DFT results

Q: What does DFT-PBEsol give for aluminum and tantalum co-doped HfO2, monoclinic P21/c polymorph, 12.5% and 12.5% of cation sites respectively (fully relaxed, single Hf24Al4Ta4O64 SQS) (remark: not checked against measurements)?
A: The energy referenced to the polar Pca21 structure is -69.3 meV per formula unit.

Task: estimate the r2SCAN-D4//ωB97X-D3(BJ) result for the process e⁻ + SiCl3(O2CH) → SiCl3⁻ + O2CH (DEA, gas phase) (remark: not checked against measurements).
Answer: 0 K thermochemical limit for the reaction 1.87 eV

Task: estimate the BEEF-vdW on rev-vdW-DF2 geometries result for an ordered monolayer of the phosphonic acid C4H11O3P (R-PO(OH)2 → RPO3H* + ½ H2, R = butyl) on adsorbate-free Mo(110) surface (3.58 × 10¹⁴ molecules/cm², 1 per cell) (remark: this kind of calculation missed its lab check; such changes were mostly too negative).
Answer: work function difference (coated minus uncoated) -1.69 eV

Task: estimate the CCSD(T)//ωB97X-D3(BJ) result for the ligand-exchange pathway from HfCl4 + SiH(CH3)3 to HfHCl3 + SiCl(CH3)3 in the gas phase (remark: not checked against measurements; its basis overbinds saddles with such heavy atoms, so the barrier is probably too low).
Answer: enthalpic barrier at 298 K from infinitely separated reactants along the singlet reaction path 96.6 kJ mol⁻¹

Q: What does DFT-r2SCAN give for an O atom (neighbours In at 2.10 Å (which has 5 O), In at 2.12 Å (5 O), In at 2.12 Å (5 O), In at 2.52 Å (6 O); 2.74 Å from the defect) at an O vacancy (charge +2; the missing O was bonded to 3 In and 1 Zn; nearest metals In at 2.3 Å, In at 2.4 Å, In at 2.4 Å, Zn at 2.7 Å and Ga at 3.6 Å) in amorphous InGaZnO_x (In/Ga/Zn molar ratio 4/1/1) (remark: such values missed their lab check; a learned potential made the glass; includes a lasting rearrangement of the glass)?
A: The oxygen-17 quadrupolar coupling C_Q is 2.88 MHz and the quadrupole asymmetry parameter η is 0.79.

Q: What does DFT-r2SCAN give for the (110) antiphase boundary in cubic SiC (space group F-43m) (with in-plane displacement from the ideal configuration, p-type, carrier density 2×10²⁰ cm⁻³) (remark: not checked against measurements)?
A: The planar fault energy is 2190 mJ/m².

Task: estimate the r2SCAN on r2SCAN+rVV10 geometries result for a C atom (bonded to 2 H and 2 C; one of 2 alike) of intact adsorbed tricarbonyl(1,3-cyclohexadiene)ruthenium on bare Cu(111) slab (at a coverage of 1.14/nm²) (remark: at best metastable, as a reacted form is lower; the hole is probably overscreened in this small cell; a charge-transfer final state, so the main line may lie higher).
Answer: Bader atomic charge q(C) in the core-hole final state, hole charge counted -1.06 e and core-hole-induced increase in the adsorbate's Bader electron count (overestimates CT) 0.74

Q: What does DFT-r2SCAN give for polar orthorhombic (Pca21) ZrO2 with Ge on 3.12% of the cation sites (stress-free, one quasi-random Zr31GeO64 cell, uniform polarization reversal with the polar and spacer layers swapping roles) (remark: not checked against measurements)?
A: The polarisation switching barrier is 26.0 meV per formula unit, the energy offset of the reversed-polarization state from the starting state, without dopant migration is 0.0 meV per formula unit and the half the switched polarization along c is 46.7 μC/cm².

Q: What does RPBE ΔSCF on r2SCAN+rVV10 geometries give for a C atom (bonded to 2 O and C) of intact adsorbed acetic acid on bare Co(0001) slab (at a coverage of 1.19/nm²)?
A: The C 1s binding energy (referenced to the Fermi level, calibrated to one measured line) is 287.30 eV.

Task: estimate the ωB97X-D3(BJ) result for the gas-phase ligand exchange AlH(CH3)2 + AlH3 → AlH2(CH3) + AlH2(CH3).
Answer: internuclear separation of the reacting Al–C bond in the first reactant 1.95 Å, Mayer bond order of the first reactant's reacting aluminum–carbon bond 1.06, Hirshfeld charge of Al in the first reactant 0.55 e, R_Al–H (reacting bond in reactant 2) 1.59 Å, BO_Mayer(Al–H) of the reacting bond in reactant 2 0.95 and charge on the aluminum centre in the second reactant by Hirshfeld partitioning 0.49 e

Task: estimate the transition-state theory on RPBE with r2SCAN+rVV10's prefactor result for Mo on Ru(0001)-supported pseudomorphic bilayer Cu (one adatom) (remark: not checked against measurements; the adatom is metastable, as it's lower once it enters or rearranges the surface; functionals disagree on its spin; the added element's arrangement is assumed; only a scale, as the barrier is under 3 kT).
Answer: single-path hopping rate in the most favorable direction at 25 °C 3.1e+12 s⁻¹, single-path hopping rate in the most favorable direction at 100 °C 3.2e+12 s⁻¹, single-path hopping rate in the most favorable direction at 250 °C 3.4e+12 s⁻¹ and single-path hopping rate in the most favorable direction at 400 °C 3.5e+12 s⁻¹

Q: What does HSE06 on r2SCAN geometries give for an O atom (of a hydroxyl; neighbours Ga at 1.85 Å (which has 4 O), Zn at 2.04 Å (3 O); H at 0.984 Å; 0.98 Å from the defect) at interstitial H (charge -1; as a hydroxyl; nearest metals Ga at 2.3 Å, Zn at 2.6 Å, Ga at 2.7 Å, Ga at 3.0 Å and In at 3.6 Å) in amorphous InGaZnO4 of low density (5.24 g/cm³) (remark: such values missed their lab check; a learned potential made the glass; metals trap two of the electrons, and in HSE06 such forms are almost never as stable as charge +1)?
A: The oxygen-17 quadrupolar coupling C_Q is 7.39 MHz and the quadrupole asymmetry parameter η is 0.47.

Task: estimate the ωB97M-V//ωB97X-D3(BJ) result for the electron-induced dipolar dissociation of gaseous CBrI3 into I⁻ and CBrI2⁺ (remark: not checked against measurements).
Answer: 0 K thermochemical limit for the reaction 6.24 eV

Task: estimate the DD-PBE0 on HSE06 geometries result for the point defect V_N in GaN (charge +2, spin 1/2, about C3v symmetry, nucleus: Ga with 4 N at 1.94 to 1.95 Å, 3.25 Å from the atom with the most spin) (remark: this charge is never the stable one; rough, as it's sensitive to the k-mesh; the isotropic part lacks core polarization).
Answer: ⁶⁹Ga isotropic hyperfine coupling 24.6 MHz and b(⁶⁹Ga) (axial hf term, A∥ = a + 2b) 0.87 MHz

Q: What does r2SCAN + SOC give for SrGaGe (space group P63/mmc) (r2SCAN structure)?
A: The resistivity–mean free path product for transport along a, constant-λ approximation is 35.4 ×10⁻¹⁶ Ω m², the c-axis ρ₀λ figure of merit in the constant-mean-free-path approximation is 21.0 ×10⁻¹⁶ Ω m² and the ρλ product (constant mean free path, from the direction-averaged conductivity) is 28.8 ×10⁻¹⁶ Ω m².

Task: estimate the rev-vdW-DF2 result for the decomposition of adsorbed cyclic CH(SiI2)CHCHCHCH to adsorbed cyclopentadienyl and adsorbed SiI2 on the silicon-terminated (011) surface of RhSi in the MnP structure (axes ordered b < a < c) (remark: this method missed its lab check).
Answer: activation energy (Ea) relative to the adsorbed reactant state 1.00 eV

Task: estimate the rev-vdW-DF2 result for AlH3I* on Al/Sc-terminated Al3Sc(111) (remark: a pose with a barely broken bond is lower; some starts fell apart, so it may be short-lived).
Answer: nearest-neighbour distance from adsorbate Al to surface Al 2.52 Å, closest H(ads)–Sc(surf) contact 2.12 Å, closest H(ads)–Al(surf) contact 1.78 Å, longest Al-H bond length in the adsorbate 2.02 Å and length of the Al–I bond in the adsorbed state 2.51 Å

Q: What does r2SCAN+rVV10 give for the band of the bend of GeH bonded to Ge and two Si (2 modes per cell) at the reacting site before the step Si-H* + Hf(NMe2)4 → Si-Hf(NMe2)3* + HNMe2 on H-passivated Si0.5Ge0.5(100)-2×1 surface with one H atom per dimer atom (simulation cell of 1.2 nm²) (remark: one random arrangement of the alloy)?
A: The harmonic freq. (intensity-weighted avg.) is 565 1/cm and the harmonic wavenumber ν̃ of the deuterated analogue (D instead of H) is 405 1/cm.

Task: estimate the r2SCAN + SOC + Boltzmann transport with a constant relaxation time result for hexagonal Al3Zr3C5 (space group P63/mmc) (crystal structure from r2SCAN) (remark: the same calculation in r2SCAN missed its lab check on Hall coefficients for a constant mean free path; so anisotropic that a polycrystal's value can lie far from the mean; numerically unsure, as it hardly conducts in one direction).
Answer: low-field ordinary Hall constant at 295 K for a field applied along the a direction (positive if hole-like) -6.55 ×10⁻¹⁰ m³/C, ordinary part of the weak-field Hall coefficient at 295 K for H//c (RH < 0 if electron-like) -5.17 ×10⁻¹⁰ m³/C and directionally averaged low-field Hall coefficient R0 at T = 295 K -6.09 ×10⁻¹⁰ m³/C

Task: estimate the B2GP-PLYP-D3(BJ)//ωB97X-D3(BJ) result for the gas-phase dissociative ionization e⁻ + WOCl4(OH2) → WOCl3(OH2)⁺ + Cl + 2 e⁻ (remark: not checked against measurements).
Answer: 0 K thermochemical limit for the reaction 10.52 eV

Q: What does r2SCAN-D4/SMD//B3LYP-D4 give for the aqueous reaction H2O2 + H16GeSi9 (SMILES [SiH2]1[SiH]2[SiH2][SiH]3[SiH2][SiH]1[SiH2][SiH]([SiH2]2)[GeH2]3) → H2O + H16GeOSi9 (SMILES [O]1[GeH2][SiH]2[SiH2][SiH]3[SiH2][SiH]1[SiH2][SiH]([SiH2]3)[SiH2]2) (1 M in pure H2O, no dissociation, no explicit solvent waters) (remark: checked against only a few measurements)?
A: The G(products) − G(reactants) at 25 °C is -383.9 kJ mol⁻¹.

Q: What does r2SCAN+rVV10//rev-vdW-DF2 give for CCCC(ads) → CCC(ads) + C(ads) on θ-CuAl2(001) with Al termination (remark: not checked against measurements; the surface itself rearranges)?
A: The ΔE_rxn (species adsorbed separately) is 0.33 eV.

Q: What does ωB97M-V/C-PCM//B3LYP-D4 give for the aqueous reaction with reactants Si(CH3)3(NHSiH3) and HF and products SiF(CH3)3 and SiH3(NH2) (1 M in pure H2O, no dissociation, no explicit solvent waters) (remark: checked against only a few measurements)?
A: The G(products) − G(reactants) at 25 °C is -85.0 kJ mol⁻¹.

Q: What does HSE06 on r2SCAN+rVV10 geometries give for a 4-layer stack of BN in Ab Bc Ca Ab stacking (stacking order: bottom → top, anions: uppercase) (remark: not checked against measurements)?
A: The CBM weight on layer 1 from the bottom is 6 %, the CBM weight on layer 2 from the bottom is 22 %, the CBM weight on layer 3 from the bottom is 41 % and the CBM weight on layer 4 from the bottom is 31 %.